First-principles data

HfNa₂BaSe₃S (Cm, no. 8) by HSE06 -> CBM effective mass 0.93 mₑ
Cs₃FrBr₄ (Cmmm, no. 65) by HSE06 -> lowest ω_opt(Γ) (< 0 if imaginary) 24.53 1/cm
In₂Sn₂STe₄ (P3̄m1, no. 164) by LDA -> ΔE_f -0.30 eV per atom
AlScYMg (F4̄3m, no. 216) by PBEsol -> room-temperature resistivity 29.5 micro-ohm cm